Computed values

| Formula | System | Method | Remark | O 1s core ionization energy (relative to the vacuum level of the surface with no adsorbate, calibrated using one experimental peak) [eV] | O 1s binding energy shift relative to the substrate peak [eV] |
|---|---|---|---|---|---|
| (101) surface of α-cristobalite SiO2 with a single-silanol density of 4.9 nm⁻² | surface O atom (bonded to Si, and to Zr of the adsorbate; 0.4 Å below the adsorbate-free surface's top heavy atom) beside the adsorbed product of the step Zr-O-H* + HfCl4 → Zr-O-HfCl3* + HCl (earlier: ZrCl4 binds at O-H and loses Cl as HCl, then H2O replaces the grafted group's Cl with OH, releasing HCl (three times)), adsorbate coverage of 0.61 per nm² | PBEsol ΔSCF on r2SCAN+rVV10 geometries | its lab check passed, but had no case like this; the product may have lower forms | 537.30 | -0.64 |
| hydroxylated monoclinic HfO2(-111), with 2.3 terminal OH and 2.3 bridging OH per nm² | O atom (bonded to H and C, and to Hf of the surface; donating an H bond to O) of intact adsorbed BuOH, coverage 0.76 per nm² | HSE06 ΔSCF on r2SCAN+rVV10 geometries | its lab check passed, but had no case like this | 537.94 | 2.75 |
| clean (0001)-oriented α-Al2O3 surface | surface O atom (bonded to 3 Al, and to Zr of the adsorbate; 0.1 Å below the adsorbate-free surface's top heavy atom; one of 2 alike) beside intact adsorbed ZrCp(NMe2)3, adsorbate coverage of 0.73 per nm² | HSE06 ΔSCF on r2SCAN+rVV10 geometries | its lab check passed, but had no case like this; partly dissociated, with a bond stretched by over 18%; at best metastable, as a reacted form is lower | 535.37 | 0.14 |